Simulation summary

r2SCAN predicts that WMo2N [C2/m] has a formation energy from the elements of -0.19 eV per atom.
r2SCAN predicts that SrTiIrO6 [P312] has a formation energy from the elements of -2.20 eV per atom.
r2SCAN gives AlRhZrO5 [P21/c] a formation energy from the elements of -2.67 eV per atom.
r2SCAN+rVV10 predicts that wurtzite MgTe [P63mc] has a formation energy from the elements of -1.03 eV per atom. As measured, MgTe (P63mc) has a formation enthalpy of -208 kJ/mol (wurtzite (B4), 298 K).
r2SCAN+U predicts that CuFeRh2O5 [P-6m2] has a formation energy from the elements of -1.10 eV per atom.
r2SCAN+U gives FePdF4 [Cmmm] a formation energy from the elements of -1.97 eV per atom.
r2SCAN predicts that MgTa [Pm-3m] has a formation energy from the elements of 0.68 eV per atom.
r2SCAN+rVV10 gives Au2O3Se3S [P1] a formation energy from the elements of -0.57 eV per atom.
r2SCAN+U gives La8Ti5ReO24 [R-3] a formation energy from the elements of -3.53 eV per atom.
r2SCAN+rVV10 predicts that ScVWO7 [Cm] has a formation energy from the elements of -2.78 eV per atom.
r2SCAN predicts that MnAgAs [P4/nmm] has a formation energy from the elements of -0.21 eV per atom.
r2SCAN gives hexagonal VSi2 (without spin polarization) a formation energy from the elements of -0.46 eV per atom. Experimentally, VSi2 (hexagonal, P6222) has a formation enthalpy of -0.4222 eV/atom (298 K).
r2SCAN predicts that MnPd2Pt2 [C2/m] has a formation energy from the elements of -0.34 eV per atom.
HSE06 predicts that KMnO4 [Pnna] has a formation energy from the elements of -1.06 eV per atom. Experimentally, KMnO4 (Pnma) has a formation enthalpy of -837.2 kJ/mol, or -1.446 eV/atom (298.15 K).
r2SCAN gives Ba2RuO6 [C2/m] a formation energy from the elements of -1.93 eV per atom.
r2SCAN predicts that SmCoSi [P4/nmm] has a formation energy from the elements of -0.69 eV per atom.
vdW-DF3-opt2 predicts that LaBiOSeS [P4/nmm] has a formation energy from the elements of -1.86 eV per atom.
HSE06+D3 gives Cd5InSb2As3 [Cc] a formation energy from the elements of -0.08 eV per atom.
r2SCAN+rVV10 predicts that SbI [P2_1/m] (without spin polarization) has a formation energy from the elements of -0.16 eV per atom.
r2SCAN predicts that Mn4Ni9Al3B2 [R-3m] has a formation energy from the elements of -0.32 eV per atom.
r2SCAN+U gives SrTiO2 [Cmcm] a formation energy from the elements of -2.76 eV per atom.
r2SCAN+rVV10 gives NiVTeS3 [P-1] a formation energy from the elements of -0.65 eV per atom.
r2SCAN gives TaSiO4 [C2/m] a formation energy from the elements of -2.87 eV per atom.
r2SCAN+U+rVV10 gives Ga2CrO5 [P2/m] a formation energy from the elements of -2.11 eV per atom.